Computed values

Within r2SCAN, the Ba2ZnO2Te (112) surface (#127) is found to have an E_surf of 0.52 J m⁻². AlSb (Pnnm) was studied in r²SCAN+rVV10, where its magnetization M equals 0.00 μB/atom. the Bi5SbO8(NO3)4 (001) surface (#3) (atoms: as cut) was studied in HSE06, as a correction to r²SCAN+rVV10, where its HSE06 depth of the valence band maximum below the vacuum level equals 8.65 eV and its HSE06 electron affinity equals 5.42 eV. Ta2Pb (P4/nmm) was studied in r2SCAN, where its E_form equals 0.22 eV atom⁻¹.